Computed values

Task: estimate the r²SCAN+rVV10//rev-vdW-DF2 result for HCl adsorbed on silicon-terminated TaSi2(10-12) after deposition of 5.9 at./nm² of silicon (slab cell with a surface area of 1.53 nm²) (remark: the same calculation in rev-vdW-DF2 missed its lab check on clean surfaces; the search may have missed a lower arrangement of the layer).
Answer: adsorption energy (negative values indicate binding) -0.28 eV and change in adsorption energy relative to the clean surface (positive = weaker binding) -0.04 eV

Q: What does rev-vdW-DF2 give for the H_W defect 4.6 Å below the W(100) surface (vacancy formation included, H at the side of the vacancy)?
A: The height of H relative to the top atomic plane of the clean surface is -4.63 angstrom, the off-site displacement of H is 1.28 angstrom, the r(H–nearest W) is 1.90 angstrom, the QTAIM charge of H is -0.35 e and the maximum host-atom displacement is 0.06 angstrom.

Q: What does LAK on r²SCAN geometries give for the O atom (of those within 4 Å) whose 1s level changes most at an O vacancy (charge 0) in amorphous In2O3 (remark: such values missed their lab check; a learned potential made the glass; most sites may ionize in a larger cell; some sites aren't minima in HSE06; some sites include a lasting rearrangement of the glass)?
A: The mean magnitude of the ¹⁷O quadrupolar coupling constant C_Q over 21 sites is 3.23 MHz, the minimum magnitude of the ¹⁷O quadrupolar coupling constant C_Q over 21 sites is 1.19 MHz, the ¹⁷O NMR quadrupolar coupling magnitude abs(C_Q), highest of 21 sites is 5.45 MHz, the site-to-site variation in the absolute ¹⁷O quadrupole coupling constant C_Q (1σ, 21 sites) is 1.27 MHz, the ¹⁷O quadrupole coupling constant magnitude C_Q averaged over the 8 sites where the ¹⁷O bonds to 3 In is 4.48 MHz and the ¹⁷O quadrupole coupling constant magnitude C_Q averaged over the 13 sites where the ¹⁷O bonds to 4 In is 2.46 MHz.

Task: estimate the PBEsol result for the band of the bend of OH bonded to Ga (the higher in wavenumber of 2 such; one mode per cell) at the reacting site after the step O-ZrCl3* + H2O → O-ZrCl2(OH)* + HCl (earlier: ZrCl4 binds at O-H and loses Cl as HCl) on OH-terminated amorphous InGaZnO4 (6.9 OH nm⁻²) (1.2 nm² per periodic cell) (remark: not checked against measurements; one small patch, and a learned potential made the glass; other bonds also changed, which the equation doesn't show; the product may have lower forms).
Answer: IR intensity per cell from the dynamic dipole normal to the surface 9.5 km/mol

Q: What does LAK on r²SCAN geometries give for an In atom (bonded to 5 O; 2.14 Å from the defect) at an O vacancy with one H 3.5 Å away (charge -1; as H on metal; the missing O was bonded to 2 In and 1 Ga; the metals nearest to the vacant site are In at 1.7 Å, In at 1.8 Å, In at 2.1 Å, In at 3.0 Å and In at 3.6 Å) in amorphous In-Ga-Zn oxide (In:Ga:Zn = 4:1:1) (remark: such values missed their lab check, which had only other elements; a learned potential made the glass; it may ionize in a larger cell; metals trap two of the electrons, and in HSE06 such forms are almost never as stable as charge +1)?
A: The ¹¹⁵In NMR quadrupolar coupling parameter C_Q is -197 MHz.

Task: estimate the transition-state theory on RPBE with PBEsol's prefactor result for a single Pt adatom at a B step (with a triangular microfacet) of Zr(0001) (remark: the same calculation in r2SCAN+rVV10 missed its lab check on barriers; the program warned about an electronic state; the slab's magnetism may be an artefact).
Answer: jump rate per path parallel to the step at its foot, 25 °C 8.7e+09 s⁻¹ and jump rate per path parallel to the step at its foot, 100 °C 2.4e+10 s⁻¹

Q: What does DD-PBE0 on HSE06 geometries give for a F(i)-S(O) pair in alpha-quartz silicon(IV) oxide (No. 154) (charge 0, spin 1/2, about C1 symmetry, nucleus: O with 2 Si at 1.61 Å, 3.26 Å from the atom with the most spin)?
A: The a_iso(¹⁷O) is -3.44 MHz, the anisotropic ¹⁷O hyperfine coupling constant b (A∥ = a + 2b) is -1.00 MHz, the nuclear quadrupole coupling constant of ¹⁷O is -5.59 MHz and the Voronoi atomic spin population ρ is 0.008 electrons.

Q: What does rev-vdW-DF2 + harmonic transition-state theory give for O migration (inward) at NbSi2(10-12) (Si termination) (θ_O = 1.0 atoms/nm², lowest surface minimum → lowest subsurface minimum ≤ 2.15 Å deep) (remark: not checked against measurements; the saddle leads to a state with a displaced host atom)?
A: The base-10 logarithm of the rate constant in s⁻¹ at 200 °C is -11.1, the base-10 logarithm of the rate constant in s⁻¹ at 300 °C is -7.0 and the base-10 logarithm of the rate constant in s⁻¹ at 400 °C is -4.0.

Task: estimate the optB88-vdW//rev-vdW-DF2 result for OC(O)CC(O)O* dissociation into CC(O)O* and CO2* on Ir(100) (remark: the same calculation in rev-vdW-DF2 missed its lab check).
Answer: ETS − EIS, with the adsorbed reactant as initial state 1.17 eV

Task: estimate the r²SCAN+rVV10 result for HBr adsorbed on clean Si(100)-p(2×2) with tilted dimers, 5.1 molecules nm⁻² (1.18 nm² slab cell) (remark: a rebuilt layer, which a real surface needn't reach; this method missed its lab check on level shifts).
Answer: E_HOMO of the slab's top half (vs. vacuum level) -5.91 eV and LUMO level of the upper half of the slab relative to vacuum -4.36 eV

Task: estimate the PBE0-D3(BJ) on r²SCAN+rVV10 geometries result for the reaction Si-O + HCl → Si-Cl + H-O of one molecule with one Si-O bond in vitreous Al2SiO5 (for one representative 1.63 Å Si–O bond, attacked Si coordinated by 4 O, leaving O by 2 Si, Si–O–Si angle 137°) (remark: the same calculation in r2SCAN+rVV10 missed its lab check on reaction energies; a learned potential made the glass; other bonds change too; the search is unsure in glasses with a metal; includes a lasting rearrangement of the glass).
Answer: reaction energy ΔE referenced to the isolated molecule and the bare glass, negative if favorable 1.28 eV

Task: estimate the r²SCAN+rVV10 result for the reaction O-In(acac)2* + H2O → O-In(OH)(acac)* + Hacac (co-reactant's ligand exchange; following O-H* + In(acac)3 → O-In(acac)2* + Hacac; the grafted In is bonded to one O and two OH of the surface) on hydroxylated β-Ga2O3 substrate, (010) face, OH site density 5.8 nm^-2 (terminal) and 5.8 nm^-2 (bridging) (in-plane supercell area 1.37 nm²) (remark: this method missed its lab check on barriers; a higher saddle may lie on the way; a lower path may exist; the barrier may be largely the molecule's release from another site; the reference surface relaxed to a lower form).
Answer: forward reaction barrier from the adsorbed state 1.67 eV, TS energy vs. separated reactants 0.64 eV and activation energy of the reverse reaction starting from an intermediate 0.50 eV

Task: estimate the PBE0-D3(BJ)//ωB97X-D3(BJ) result for the gas-phase abstraction Sc(Me-amd)Cp2 + OH → Sc(CH3NC(CH2)NCH3)Cp2 + H2O (Me-amd: N,N'-dimethylacetamidinate) (remark: the same calculation in ωB97M-V missed its lab check on transition metals' reaction enthalpies).
Answer: heat of reaction ΔH at 298 K -90.2 kJ mol⁻¹

Task: estimate the r²SCAN result for heavily As-doped diamond (Fd-3m, doping concentration 5.5 × 10²¹ cm⁻³, 3.12% of C lattice sites) (periodic charge-neutral doping, pristine r2SCAN lattice constants) (remark: not checked against measurements).
Answer: change in Fermi level penetration into the conduction band caused by the spin–orbit interaction (undoped host, rigid-band model, matched electron concentration) 0.000 eV

Task: estimate the ωB97M-V/SMD//B3LYP-D4 result for the intermediate of Si-Ge bond oxidation by H2O2 in water, computed on the SiH2(GeH3)-GeH3 cluster model of SiGe (2 further explicit waters, etchant at 1 mol/L, multistep oxidation; at this point: adduct).
Answer: WBI of the Si–Ge bond to the leaving group 0.90, IAO partial charge of the central Si 0.61 e, IAO charge on the leaving Ge 0.16 e and Si–O Wiberg index for the newly created bond 0.41

Q: What does HSE06 on r²SCAN+rVV10 geometries give for AlN with dual cation substitution by Zn (8.33%) and Ti (8.33%) in the layered-hexagonal (h-BN-type) phase, layers held planar (in-plane lattice fixed to that of wurtzite (0001) at -1% biaxial strain, one Al40Zn4Ti4N48 special quasirandom structure) (remark: not checked against measurements)?
A: The energy above the wurtzite film is 427.4 meV per formula unit.

Task: estimate the PBEsol result for tetragonal (P42/nmc) HfO2 with Y on 6.25% of the cation sites and compensating vacancies on 1.56% of the O sites, with the dopants filling adjacent cation planes in turn, normal to the polar phase's b axis (stress-free, Hf30Y2O63 cell) (remark: the same calculation in r2SCAN+rVV10 missed its lab check; the tetragonal cell is distorted, and is tetragonal only on average; the cell is held, and may deform if free; functionals disagree widely; the atoms moved further after the cell was relaxed, which leaves some stress).
Answer: orientationally averaged static dielectric constant, clamped cell 44.3, minimum principal value of the static relative permittivity tensor at fixed strain 22.0, middle eigenvalue of the static dielectric tensor at fixed strain 49.1 and maximum principal static dielectric constant, strain-clamped 61.9

Q: What does PBEsol ΔSCF on r²SCAN+rVV10 geometries give for a C atom (in C9H24N3Zr; bonded to 3 H and N; one of 3 alike) of the adsorbed product of the step Zr(NEtMe)4 → Zr(NEtMe)3* + NEtMe* on bare TiN(100) surface (surface concentration Γ = 0.86 nm⁻²) (remark: not checked against measurements; the product may have lower forms; the hole is probably overscreened in this small cell)?
A: The core-level C 1s binding-energy shift (relative to C bonded to 3 H and N in gaseous Zr(NEtMe)4, a mean over 4 such atoms, after adding the adsorbate-free surface's work function) is -1.35 eV.

Q: What does r²SCAN-D4/SMD//B3LYP-D4 give for the aqueous scission of the silicon–germanium bond in Si(OH)3-GeH3 (a molecular model for SiGe) by HF in the presence of H3O⁺ (1 M pre-complexed etchant, +3 explicit H2O, associative route) (remark: this method missed its lab check)?
A: The Gibbs free energy of association of the separated reactants into the reactant complex at 25 °C is 19.5 kJ mol⁻¹, the Gibbs free energy of the first transition state (Si-F bond formation and 2 H transfers) relative to the separated reactants at 25 °C is 61.1 kJ mol⁻¹, the ΔG of the first intermediate (adduct) vs. separated reactants at 25 °C is 42.2 kJ mol⁻¹, the G_rel(TS2) at 25 °C (Si–Ge bond rupture, isolated reactants = 0) is 74.3 kJ mol⁻¹, the Gibbs free energy of the second intermediate (bond cleaved, new group on the central atom) relative to the separated reactants at 25 °C is 56.6 kJ mol⁻¹ and the ΔGPC relative to isolated reactants (T = 25 °C) is -91.7 kJ mol⁻¹.

Task: estimate the HSE06 result for a Si dangling bond (backed by three O) near the interface of SiO2 on Si0.75Ge0.25(001) strained to Si (3.6 Å into the amorphous SiO2 from interface 2, total charge 0, reaction: Si-H + NH3 → Si-NH2 + H2) (remark: one path at one site in one model; an end point may not be fully relaxed; the reactants have a lower arrangement; not checked against measurements).
Answer: activation barrier in the forward direction 1.40 eV

Task: estimate the harmonic transition-state theory on RPBE//rev-vdW-DF2 result for Br elimination from adsorbed SiBr3CH3 to adsorbed SiBr2CH3 on Si-terminated ZrSi2(021) (lattice axes c < a < b) (remark: the saddle is mainly another motion than the bond's breaking; the reactant is unbound in this method, so this means little).
Answer: log10 of the forward rate coefficient in s⁻¹ at 200 °C 6.7, log10 of the forward rate coefficient in s⁻¹ at 300 °C 7.7 and log10 of the forward rate coefficient in s⁻¹ at 400 °C 8.3

Task: estimate the r²SCAN result for monolayer AgBiP2Se6 in the CuInP2S6 structure (polarization up, relaxed from polar initial positions) (remark: not checked against measurements; it has no polar well).
Answer: cell parameter a 6.710 angstrom, vertical centre-to-centre distance between the highest and lowest atoms 3.58 angstrom and electrostatic potential step ΔV (upper minus lower vacuum) 0.027 V

Q: What does r²SCAN give for a C(i)-Mg(Si) pair in 4H-carborundum (No. 186) (charge-state-specific ground-state geometry) (remark: not checked against measurements)?
A: The Ω_rel at q = 0 is 17.5 Å³, the slope of the defect formation energy versus biaxial strain in the (001) plane (tensile positive) for charge state 0 is -455 meV/%, the lowest slope of formation energy vs. tensile strain among defect orientations, uniaxial stress along [100], charge 0 is -292 meV/% and the rate of change of the formation energy with uniaxial-stress tensile strain along [100], q = 0, highest value over orientations is -115 meV/%.

Task: estimate the ωB97X-D3(BJ) result for the gas-phase protolysis IrCl3 + CH3CH(CH3)OH → Ir(CH3CH(CH3)O)Cl2 + HCl.
Answer: S(products) − S(reactants) at 298 K and 1 bar -47.1 J/(mol K) and reaction zero-point energy change ΔE_ZPE -9.6 kJ mol⁻¹